Formula & System & Functional & Remark & Quadrupole coupling C_Q of ¹⁷O [MHz] & Field-gradient asymmetry η \\
\hline
amorphous In-Ga-Zn oxide (In:Ga:Zn = 1:3:2) & O atom (bonded to 1 In and 2 Ga; 3.21 Å from the defect) at an O vacancy holding one H (charge -1; as H on metal; the missing O was bonded to 2 Ga and 1 Zn; nearest metals Zn at 1.9 Å, Ga at 2.0 Å, Ga at 2.7 Å, Ga at 3.2 Å and In at 3.4 Å) & DFT (r2SCAN) & such values missed their lab check; a learned potential made the glass; metals trap two of the electrons, and in HSE06 such forms are almost never as stable as charge +1 & 5.19 & 0.49 \\